Calculated properties

| Formula | Symmetry | System | Theory | Result |
|---|---|---|---|---|
| La36CrMo5O72 | P-1, triclinic | - | r²SCAN | total magnetic moment per atom 0.00 μB per atom |
| (110) Cu3Ag4 surface | I4/mmm, tetragonal | - | RPBE | vacuum work function 4.13 eV |
| (1-11) Zr6CuO surface | P-1, triclinic | - | r²SCAN+rVV10 | surface formation energy 1.95 J/m^2 |
| WTe7S8O32 | P1, triclinic | - | HSE | calculated electronic band gap 2.95 eV |
| K2Pd3P2 | P21/c | - | r²SCAN | theoretical density 4.91 g/cm3; decomposition energy ΔE_d (compound minus competing phases) 9 meV/atom; cohesion energy 3.50 eV/atom; density of states at the Fermi energy 0.31 per eV per atom |
| AgCdGaTe3 | Cm | neutral Te vacancy | r²SCAN+rVV10 | total magnetic moment change ΔM upon vacancy formation 0.00 Bohr magnetons |
| Zn2BeO3 | Imm2, orthorhombic | - | r²SCAN+rVV10 | hole effective mass in the lightest direction 0.57 m₀; m_h* along the heaviest direction 17.63 m₀; depth of the highest opposite-spin valence state below the valence band maximum 0.00 eV; splitting between the top two valence bands at the VBM 0.20 eV |
| HfTiAl | P63/mmc, hexagonal | - | GGA-PBEsol | bulk modulus K 120 GPa |